Formula; Space group; Case; Theory; Remark; Energy of substitution [eV]
MoOBr4; I4; substitutional N impurity at the O site, 1 in 5; HSE06; doubtful: it includes the strain energy of another functional's geometry; 3.93
W3MoS5Te3; Pm; substitutional As impurity at the S site (site 4 of 5), 1 in 10; rVV10; -; 1.96
MgTaRh2; P4/mmm; substitutional W impurity at the Ta site, 1 in 8; PBEsol; -; 0.46
Zr3Se2Te4; P-3m1; substitutional Cl impurity at the Se site, 1 in 8; rVV10; -; -0.60
cinnabar-phase CdTe; -; substitutional vanadium impurity at the Cd site, 1 in 12; MACE-MPA-0+D3(BJ) (machine-learned potential); -; 1.33
Ca2Bi2Se5; P-3m1; Mg substituting for Ca, 1 in 8; rVV10; -; 1.80
Hf2MnCo3; P63/mmc; substitutional Nb impurity at the Hf site, 1 in 12; PBEsol; not the ground state; 0.54
Y2RhPd; P4/mmm; substitutional Li impurity at the Pd site, 1 in 8; HSE06; -; 1.97
NbPd9Ag2; P4/mmm; substitutional Cd impurity at the Ag site, 1 in 4; LDA; doubtful: it includes the strain energy of another functional's geometry; -0.93
Ti2NbMo3N6; R3; Zr substituting for Ti (site 1 of 2), 1 in 8; PBEsol; -; 0.69
ordered Ge0.5625Si0.4375; Cm; substitutional Al impurity at the Ge site (site 8 of 9), 1 in 18; PBEsol; doubtful: it relaxed to a cell whose proportions differ from the given one's by over 8%; 0.59
In2Se5; P1; Bi substituting for Se (site 4 of 5), 1 in 20; PET-OMAD-S+D3(BJ) (machine-learned potential); -; 0.36
GaAl4BP6; P1; substitutional Pb impurity at the Al site (site 2 of 4), 1 in 8; MS-B86bl; doubtful: it includes the strain energy of another functional's geometry; 2.65
ordered Hg0.875Zn0.125Te; Pm; substitutional As impurity at the Te site (site 4 of 8), 1 in 16; PBEsol; -; 0.81
shandite (Ni3Pb2S2); -; substitutional Mg impurity at the Ni site, 1 in 12; MACE-MPA-0 (machine-learned potential); -; 0.31
HfS2Cl2; -; I substituting for Cl in a sheet, 1 in 12; WC; doubtful: it includes the strain energy of another functional's geometry; 1.00
scheelite-type ScVO4; -; substitutional Ni impurity at the Sc site, 1 in 10; PBEsol; doubtful; 9.03
Nb2CuZn3; P63/mmc; Al substituting for Zn, 1 in 18; PET-OMat-S (machine-learned potential); -; -0.70
paratellurite (TeO2); -; substitutional Br impurity at the O site, 1 in 16; MACE-MPA-0 (machine-learned potential); -; 2.15
Li4Ca3Si2N6; C2/m; substitutional O impurity at the N site (4-fold site), 1 in 12; HSE06; doubtful: it includes the strain energy of another functional's geometry; -0.51
Ga5Al3As7Sb; Pm; substitutional Sn impurity at the Al site (site 1 of 3), 1 in 6; r2SCAN; doubtful; 1.88
TaWReS6; -; substitutional Cl impurity at the S site (next to 1 Re and 2 W) in a sheet, 1 in 30; MACE-MPA-0 (machine-learned potential); -; 0.02
Sc4Ir3Ni; I4/mmm; substitutional Ru impurity at the Ir site (site 1 of 2), 1 in 12; PET-OMat-S (machine-learned potential); -; 0.88
L12 TaRh3; -; substitutional vanadium impurity at the Rh site, 1 in 24; r2SCAN; -; 0.56
InAsS4; I-4; substitutional Ru impurity at the As site, 1 in 5; WC; doubtful: it includes the strain energy of another functional's geometry; 0.31
LaYAuZn; F-43m; substitutional Ag impurity at the Au site, 1 in 8; HSE06; -; 0.99
Ag4SiO4; P42/n; substitutional Cr impurity at the Si site, 1 in 4; PBEsol; -; 3.00
CuIrS2; P21/m; substitutional Pt impurity at the Ir site, 1 in 8; SevenNet-0 (machine-learned potential); -; 0.01
Ge2SeTe; R3m; Bi substituting for Te, 1 in 7; r2SCAN; -; 1.05
cubic Laves phase LaAl2; Fd-3m; Pb substituting for Al, 1 in 32; r2SCAN-L; doubtful: it includes the strain energy of another functional's geometry; 0.55
MgSc3Au2; Pmc21; Pb substituting for Mg, 1 in 4; LAK; doubtful: it includes the strain energy of another functional's geometry; 0.39
Mg3Cd4S6Se; Cm; Ga substituting for Cd (site 1 of 4), 1 in 8; r2SCAN+rVV10; -; 1.24